{"compound": "AlZr3C", "space_group": "Cmcm", "system": "neutral Al-on-Zr antisite defect (14-fold site), 30-atom cell, from the pure elements", "method": "r2SCAN+SOC", "remark": "doubtful: it includes the strain energy of another functional's geometry", "energy of formation [eV]": 1.58}
{"compound": "ScYAsSe", "space_group": "R3m", "system": "neutral As vacancy, 28-atom cell, from the pure elements", "method": "PET-OMAD-S (machine-learned potential)", "energy of formation [eV]": 3.85}